Simulation summary

orthorhombic HfTi3V2N6 (Pmm2)
functional: DFT (LDA)
density of states within about 0.4 eV of the Fermi level: 0.548 states/eV per atom

body-centered cubic As
functional: PBE+D3
density of states within about 0.4 eV of the Fermi level: 0.535 states/eV per atom
energy relative to the Pm-3m structure: 355.0 meV/atom